chromium diarsenide (CrAs2) (C2/m) by HSE06 => calculated band gap 0.00 eV
Nb1 V3 (P4/mmm), on the lattice of V3W by WC => calculated band gap 0.00 eV
Al2B4As3Sb3 (P3m1), on the lattice of Ga2B4As3Sb3 by HSE06 => calculated band gap 1.05 eV
Cs2LiBiCl6 (Fm-3m) by B1WC => calculated band gap 4.58 eV